HSE06 (relaxed in HSE06) + transition-state theory with r2SCAN prefactors predicts that interstitial O in amorphous Ga-Zn oxide (Ga:Zn = 5:1) (mean over sites) (remark: a learned potential made the glass; not checked against measurements; a lower hop is often missed) has a log₁₀(k/s⁻¹) for the lowest-barrier hop of the excess oxide ion, q = -2, 100 °C of -0.6, a log₁₀(k/s⁻¹) for the lowest-barrier hop of the excess oxide ion, q = -2, 250 °C of 3.4 and a log₁₀(k/s⁻¹) for the lowest-barrier hop of the excess oxide ion, q = -2, 400 °C of 5.6.

HSE06 + transition-state theory with r2SCAN prefactors predicts that molecular N2 trapped interstitially in an amorphous In/Ga/Zn oxide, In:Ga:Zn = 3:1:1 (mean over sites next to voids) (remark: a learned potential made the glass; not checked against measurements; a lower hop is often missed; one hop doesn't show how mobile it is) has a log10(Γ/s⁻¹) for N2 site-to-site hopping via the lowest barrier, q = 0, T = 100 °C of -18.0, a log10(Γ/s⁻¹) for N2 site-to-site hopping via the lowest barrier, q = 0, T = 250 °C of -9.4 and a log10(Γ/s⁻¹) for N2 site-to-site hopping via the lowest barrier, q = 0, T = 400 °C of -4.6.